Computed values

PBEsol with the coupling to phonons predicts that Au1 C1 Ti2 (P63/mmc, hexagonal) has an electronic heat capacity coefficient γ_el of 14.04 mJ/(mol K²).